Simulation summary

HfTl₂F₆ (space group C2/c) / an optimally tuned hybrid (PBE-based) / tuned short-range Hartree–Fock exchange fraction: 56.9 % / spread of the Wannier function used for tuning: 2.02 Å²
CsTaSe5 (space group C2221), no spin / r2SCAN+rVV10 / heat of formation: -0.74 eV per atom
MgSiO₄H₂ (space group Pm) / r2SCAN+rVV10 / density ρ: 3.43 g/cm³ / cohesive energy (E_coh): 5.09 eV per atom; vs expt.: MgSiO4H2 (phase H, Pnnm): density 3.47 g/cm³
WTaTe (space group P4/nmm) / r2SCAN+rVV10 / heat of formation: -0.06 eV per atom
Re₅WTa₄ (space group R3̄m) / DFT-PBE / heat of formation: -0.32 eV per atom
KBS₂O₈ (space group C2) / DFT (r2SCAN) / volume: 13.0 Å3/atom
CdYRbTe₃ (space group Cmcm) / r2SCAN+rVV10 / magnetic moment: 0.00 μB per atom
Ni2SiO4 (space group Cmmm) / r2SCAN+U / magnetic moment: 0.00 μB per atom
CoYB₄ (space group Imma) / DFT (r2SCAN) / maximum local magnetic moment: 0.78 Bohr magnetons / magnetization: 0.16 T / abs(P(E_F)): 34 % / FM stabilisation energy against the most favourable competing order: 15 meV per magnetic atom
KCuPtSe3 (space group Cmcm) / DFT-PBE / volume: 23.9 Å3/atom
CaRbCs₂Cl₅ (space group Pmc2₁) / r2SCAN+rVV10 / volume: 36.4 Å3/atom
BaCuP (space group P63/mmc) / r2SCAN+rVV10 / shear modulus: 42 GPa / tensile modulus: 104 GPa
beta-Li3N (space group P63/mmc) / diffusion Monte Carlo on cohesion (with LDA's fixed nodes) / cohesive energy E_coh from diffusion quantum Monte Carlo: 2.84 eV per atom
CuPt-type In₀.₅Ga₀.₅P / HSE06 with spin-orbit coupling / E_g,dir − E_g (HSE06+SOC): 0.00 eV / SOC-induced band gap narrowing (HSE06): 0.04 eV
skutterudite NiSb₃ / r2SCAN+rVV10 / volume: 23.9 Å3/atom
BaSr(O2)2 (space group P4/mmm) / hybrid DFT (HSE06) / calculated E_gap: 4.08 eV